compound & symmetry & system & functional & remark & substitution energy [eV] \\
\hline
ZrTi2SnS8 & P3m1 & Cl substituting for S (site 2 of 8), 1 in 24 & r²SCAN+rVV10 & - & -0.43 \\
rhombohedral cobalt tin fluoride CoSnF$_6$ & R-3 & Co-site Cu (Cu$_{Co}$), 1 out of 4 & HSE & doubtful: it includes the strain energy of another functional's geometry & 2.48 \\
tetragonal silver tetrathioarsenate & I-42m & S-site Bi (Bi$_{S}$), 1 out of 32 & MACE-MPA-0 (machine-learned potential) & - & 0.75 \\
trigonal magnesium niobium oxide Mg$_3$Nb$_6$O$_{11}$ & P-3m1 & O-site Si (Si$_{O}$) (next to 1 Mg and 3 Nb), 1 out of 22 & r²SCAN+D3(BJ)-ATM & doubtful: it includes the strain energy of another functional's geometry & 8.27 \\
hexagonal Au-Cu compound Au$_7$Cu$_2$ & P-62m & Au-site Hg (Hg$_{Au}$) (12-fold site), 1 out of 21 & HSE & - & 0.02 \\
Ti4Pt4GeSi3 & I-42m & As substituting for Si (site 2 of 2), 1 in 6 & GGA-PBEsol & - & 1.05 \\
Mg2SiO4 & Cmc21 & C substituting for O (site 1 of 4), 1 in 24 & LDA & doubtful: it includes the strain energy of another functional's geometry & 9.12 \\
L12 VPd$_3$ & - & Pd-site Ni (Ni$_{Pd}$), 1 out of 24 & GGA-PBEsol & - & 0.28 \\
Ga7P5Sb2 & Cm & Zn substituting for Ga (site 3 of 7), 1 in 21 & HSE & doubtful: it includes the strain energy of another functional's geometry & 0.09 \\
Pd4CuIn & C2/m & Li substituting for Pd (next to 2 Cu, 3 In and 7 Pd), 1 in 24 & HSE & - & -0.52 \\
arsenopyrite-type iridium dinitride & - & N-site P (P$_{N}$) (site 1 of 2), 1 out of 32 & HSE & doubtful: it includes the strain energy of another functional's geometry & -0.51 \\
tetragonal magnesium zinc tin arsenide MgZnSn$_2$As$_4$ & I-4 & Sn-site In (In$_{Sn}$) (site 1 of 2), 1 out of 10 & r²SCAN & - & 0.29 \\
A15 V$_3$Co & - & vanadium-site Ge (Ge$_{V}$), 1 out of 24 & BEEF-vdW & - & -0.14 \\
ZnAl2Se4 & I-42m & Sn substituting for Al, 1 in 10 & r²SCAN & - & 2.40 \\
cupric molybdate-III & P-1 & Cu-site Hf (Hf$_{Cu}$), 1 out of 4 & GGA-PBEsol & not the ground state & -8.48 \\
orthorhombic ordered Ge$_{0.75}$Si$_{0.25}$ & Pmma & Ge-site As (As$_{Ge}$) (site 1 of 3), 1 out of 24 & LDA & doubtful: it includes the strain energy of another functional's geometry & 0.53 \\
rhombohedral Sr$_2$PAt & R-3m & P-site Si (Si$_{P}$), 1 out of 7 & mBEEF & doubtful: it includes the strain energy of another functional's geometry & 3.13 \\
monoclinic calcium yttrium scandium selenide CaYSc$_2$Se$_4$ & P2/m & Ca-site Sr (Sr$_{Ca}$), 1 out of 4 & HSE & - & 0.15 \\
Ti2Ni2Zn3 & R-3m & Pt substituting for Ni, 1 in 8 & HSE & - & -1.22 \\
γ′-Ni3Al & Pm-3m & Au substituting for Ni, 1 in 24 & r²SCAN+rVV10 & - & 0.54 \\
Pt3Au & Pm-3m & Cu substituting for Au, 1 in 8 & LDA & doubtful: it includes the strain energy of another functional's geometry & -0.59 \\
TaGe2 & P3212 & Ga substituting for Ge, 1 in 18 & BLYP & doubtful: it includes the strain energy of another functional's geometry & -0.33 \\
tetragonal Ta-Pd compound TaPd & P4/nmm & Pd-site Bi (Bi$_{Pd}$), 1 out of 16 & r²SCAN+SOC & doubtful: it includes the strain energy of another functional's geometry & 2.53 \\
monoclinic GeSb$_4$S$_7$ & P2$_1$/m & S-site P (P$_{S}$) (site 6 of 7), 1 out of 28 & vdW-DF2 & - & 1.82 \\
hexagonal tin germanide SnGe$_5$ & P6$_3$mc & Ge-site As (As$_{Ge}$) (site 4 of 5), 1 out of 40 & LDA & doubtful: it includes the strain energy of another functional's geometry & 0.36 \\
trigonal W$_3$MoS$_4$Se$_2$Te$_2$ & P3m1 & S-site P (P$_{S}$) (site 4 of 4), 1 out of 16 & r²SCAN+D3(BJ)-ATM & doubtful: it includes the strain energy of another functional's geometry & 1.47 \\
Si11C & Pmm2 & Sn substituting for Si (site 5 of 7), 1 in 44 & vdW-DF-cx & doubtful: it includes the strain energy of another functional's geometry & 0.88 \\
rhombohedral Sc-Hf-Pd compound Sc$_3$HfPd$_4$ & R-3m & Hf-site Zr (Zr$_{Hf}$), 1 out of 4 & r²SCAN & - & 0.09 \\
tetragonal Y-Zr-Rh compound Y$_3$ZrRh$_4$ & P4/mmm & Y-site Hf (Hf$_{Y}$) (14-fold site), 1 out of 12 & HSE & - & 0.14 \\
tetragonal magnesium vanadium oxide MgV$_2$O$_4$ & I4$_1$/amd & vanadium-site Pt (Pt$_{V}$), 1 out of 8 & vdW-DF-cx & doubtful: it includes the strain energy of another functional's geometry & 6.16 \\
NbRhSi & Pnma & Au substituting for Rh, 1 in 8 & GAM & doubtful: it includes the strain energy of another functional's geometry & 2.25 \\
tetragonal lanthanum molybdenum oxide La$_2$MoO$_6$ & I4$_1$/acd & O-site S (S$_{O}$) (4-fold site), 1 out of 24 & GGA-PBEsol & - & 4.32 \\